Simulation summary

HSE06 predicts that Ti(Hf)–Li(i) in monoclinic HfO2 (charge -1, spin 1, about C1 symmetry, nucleus: Ti with 7 O at 2.09 to 2.38 Å and 1 Li at 2.31 Å, part of the defect and with the most spin) (remark: transition-metal guests' couplings missed their lab check; the orbital term is left out, and may be large) has an axial ⁴⁷Ti hyperfine coupling b (A∥ = a + 2b) of -3.33 MHz.
DD-PBE0 on HSE06 geometries gives C(Si)–Ti(Si) in 4H-SiC (4H polytype, charge -1, spin 1/2, on the quasi-cubic site of Si and the quasi-cubic site of Si, about C1 symmetry, nucleus: Ti with 4 C at 2.05 to 2.10 Å, part of the defect and with the most spin) (remark: transition-metal guests' couplings missed their lab check; the orbital term is left out, and may be large) an axial ⁴⁷Ti hyperfine coupling b (A∥ = a + 2b) of -10.9 MHz.